{"formula": "I-Cu2MoS4", "case": "(001) surface plane", "xc": "r2SCAN+D4", "surface energy [J/m²]": 0.16}
{"formula": "ScInO", "sg": "R-3m", "xc": "DFT-r2SCAN", "surface energy of the lowest termination of the easiest face [J/m²]": 0.66, "work function of the lowest termination of the easiest face [eV]": 3.43}
{"formula": "orthorhombic ReCu48Sn15", "sg": "Fmm2", "case": "NSP calculation", "xc": "DFT-r2SCAN", "energy of formation [eV per atom]": 0.07}
{"formula": "Sr2TeS", "sg": "R-3m", "xc": "r2SCAN+rVV10", "net moment [μB per atom]": 0.00}
{"formula": "tetragonal CuHg2AlSe4", "sg": "I-4", "xc": "the study of doping limits (r2SCAN+rVV10, against HSE06's band edges)", "n-type doping limit below the conduction-band bottom [eV]": -0.02, "p-type doping limit above the valence-band top [eV]": 0.18}
{"formula": "cubic BiPtSe", "sg": "P2_13", "case": "(210) surface plane", "xc": "DFT-r2SCAN", "work function [eV]": 4.47}
{"formula": "cubic La3ScO", "sg": "Pm-3m", "xc": "r2SCAN+rVV10", "volume [Å³ per atom]": 26.6}
{"formula": "orthorhombic Ce2Sn5", "sg": "Cmmm", "xc": "r2SCAN+rVV10", "energy of formation [eV per atom]": -0.64}